Within HSE06+D3(BJ), AlGa3Sn4Te4 [Pm, No. 6] (remark: doubtful) is found to have a calculated band gap of 0.29 eV. Within r²SCAN+D3(BJ), a Ge atom occupying an In lattice site (site 1 of 3) in In2S3 [I4_1/amd, No. 141] (1/16 substitution) is found to have an energy of substitution of 1.94 eV. Within PET-MAD-S 1.6 (machine-learned potential), SnSi8C [R3m, No. 160] (remark: without LO-TO splitting) is found to have a highest-frequency Γ mode without LO–TO splitting of 757 cm^-1. Within r2SCAN, Ba3LaSr4Zn2 [Amm2] is found to have a mean separation ⟨d⟩ between lanthanum and its 13 closest neighbors of 3.922 Å. Within HSE06, InAlGa3BP6 [Cm, No. 8] is found to have a volume of 19.6 A^3/atom. A (010) film of FeCo2B (about 10 Å thick, with Mn for the outermost Co) was studied in HSE06 (remark: doubtful), where its E_vac − EF equals 3.61 eV. A neutral Pd vacancy (next to 2 Ca, 2 Nb and 8 Pd) in CaNbPd6 [P4/mmm] (32-atom cell, from the pure elements) was studied in AM05 (remark: doubtful: it includes the strain energy of another functional's geometry), where its energy of formation equals 2.07 eV. LiCdInTeSe2 [P1, No. 1] was studied in r2SCAN, where its formation energy per atom equals -0.86 eV per atom. Ti4Sb4TeSe3 [C2, No. 5] was studied in r2SCAN, where its formation energy per atom equals -0.70 eV per atom. CdIn2GeN4 [I-42m, No. 121] was studied in r2SCAN, where its calculated band gap equals 0.45 eV. Within rMGGAC, a Te atom occupying an I lattice site in HfBr2I2 [P-1, No. 2] (1/12 substitution) is found to have a net spin magnetisation per cell of 1.011 Bohr magnetons and a largest on-site spin moment of 0.456 Bohr magnetons. Within PBEsol, a Li atom occupying a Nb lattice site in cubic perovskite BaNbO3 (1/8 substitution) (remark: doubtful) is found to have an electronic DOS in a window of about ±0.4 eV centered on the Fermi energy of 0.235 states/eV per atom. the (001) Nb4CrN5 surface [I4/m, No. 87] (8.6-Å-thick slab) was studied in PBEsol, where its surface energy γ equals 1.36 J m⁻². Within PBEsol, Lu substituting for Sr in Sr2CoB2O6 [C2/m] (1 in 6) (remark: not the ground state) is found to have a net spin magnetisation per cell of 8 Bohr magnetons and a largest on-site spin moment of 2.342 Bohr magnetons. the (100) Zr2Ge surface [I4/mmm, No. 139] (7.8-Å-thick slab) was studied in PET-OMat-S (machine-learned potential), where its surface energy γ equals 1.66 J m⁻². Within r²SCAN+SOC, a neutral He interstitial in Y8Ru [P-62m] (27-atom cell) is found to have an electronic DOS in a window of about ±0.4 eV centered on the Fermi energy of 1.163 states/eV per atom. A neutral vanadium antisite on the Pd site (site 5 of 5) in VPd14Ga [P4/mmm, No. 123] (32-atom supercell, elemental reference states) was studied in PET-OMAD-S (machine-learned potential), where its energy of formation equals -0.90 eV. An Ag atom occupying a Ge lattice site in GeSb4S7 [P-3m1, No. 164] (1/4 substitution) was studied in rev-vdW-DF2 (remark: doubtful), where its energy of substitution equals 0.59 eV. Within PBEsol, Pd substituting for Co (site 4 of 6) in Ru2Co3 [P3m1] (16.7% Pd) is found to have an electronic DOS in a window of about ±0.4 eV centered on the Fermi energy of 1.042 states/eV per atom, a near-EF spin polarization of -21.33 %, a net spin magnetisation per cell of 7.644 Bohr magnetons and a largest on-site spin moment of 1.828 Bohr magnetons. the (110) Ti5Fe4Rh surface [P4/mmm, No. 123] (8.3-Å-thick slab) was studied in PBEsol, where its surface energy γ equals 2.56 J m⁻². Within MGGAC, the (11-20) InSbTe2 surface [R3m, No. 160] (4.3-Å-thick slab) is found to have an E_vac − E_VBM of 5.15 eV. The (100) surface of HfZrBi [Pnma] (11.2 Å film) was studied in PBEsol, where its electronic DOS in a window of about ±0.2 eV centered on the Fermi energy equals 0.901 states/eV per atom. A (001)-oriented film of CaTiF6 (~8 Å thick, outermost F replaced by Cl) was studied in LDA, where its CBM depth below vacuum equals 5.10 eV. Within MACE-MPA-0+D3(BJ) (machine-learned potential), Ga substituting for Pt in TiPtS4 [P-3m1] (1 in 6) is found to have an energy of substitution of -0.38 eV.